With vdW-DF-cx, we obtain for In on the Au site (In_Au) in Au2Pt7Sr3 (C2/m) (1/6 substitution) (remark: doubtful: it includes the strain energy of another functional's geometry) a substitutional energy of -0.20 eV.
Calculations on the (001) surface of HfTi5Ga6 (Immm) (6.0 Å film) with PBEsol yield a work function φ of 4.07 eV.
Calculations on S substituting for O (3-fold site) in M-type LuTaO4 (C2/c) (1 in 16) with LC-ωPBE yield a theoretical max. energy gap near EF of 9.830 eV and a theoretical ε(lowest unoccupied) − ε(highest occupied) of 9.830 eV.
Calculations on Ga on the Sn site (Ga_Sn) in SnCo2Mg (P4/mmm) (1/8 substitution) with PET-OMat-S (machine-learned potential) yield a substitutional energy of -0.29 eV.
With r2SCAN, we obtain for a neutral Y vacancy in YAuO2 (P63/mmc) (32-atom cell) a mean outward NN displacement Δr around the defect of 0.259 Å and a max. displacement of host atoms of 0.259 Å.
With PBEsol, we obtain for Y4Au6SiGe (Fmm2) (remark: doubtful: the cell and its end members may not have kept one structure) a ΔH_mix relative to Y2Au3Ge (Pmm2) and Y2Au3Si (Pmm2) of -0.633 meV atom⁻¹.
With r2SCAN, we obtain for Ca2RhGeSn (C2/m) a ΔHf of -0.78 eV/atom.
With r2SCAN, we obtain for Fe2TmSi2(100) surface (I4/mmm) (film thickness 3.9 Å) (remark: doubtful) a work function φ of 4.18 eV.
With WC, we obtain for the (010) surface of Pb5SSe2Te2 (Immm) (9.3 Å film) an electron affinity χ of 3.81 eV.
With SOGGA, we obtain for AgY4(101) surface (I4/mmm) (film thickness 6.9 Å) (remark: doubtful: it includes the strain energy of another functional's geometry) an E_surf of 1.20 J/m^2.
With PBEsol, we obtain for Ti7TaSi7Ge (Pm) a unit cell dimension a of 4.235 Å, a cell parameter along the b axis of 3.606 Å and a lattice parameter c of 15.14 Å.
With HSE06+D3, we obtain for a 2D form of GaInSeTe (P3m1) (number of layers: 1) an average nearest-neighbor distance ⟨dNN⟩ of 2.627 Å, a vertical height h between the lowest and highest atoms of 5.160 Å and a unit cell dimension a of 4.047 Å.
Calculations on Au2PrSi2(100) surface (I4/mmm) (film thickness 4.2 Å) with PBEsol yield a net magnetic moment μ of 0.45 μB/atom.
With HSE06, we obtain for B on the N site (B_N) (next to 6 Nb) in MoNb3N4 (P-6m2) (1/16 substitution) a substitutional energy of 1.60 eV.
With LDA, we obtain for AlBN2 (Pc) (remark: doubtful: it includes the strain energy of another functional's geometry) a ΔHf of -1.61 eV/atom.
With HSE06, we obtain for Nb substituting for Sc in ScRhIn5 (P4/mmm) (1 in 4) a DOS within ~0.4 eV of EF of 0.302 states/eV per atom.